[MS1] ScPd2Cd (space group Fm-3m): electronic DOS in a window of about ±0.2 eV centered on the Fermi energy = 0.533 states/eV per atom, Fermi velocity averaged over the Fermi surface = 6.759 10⁵ m/s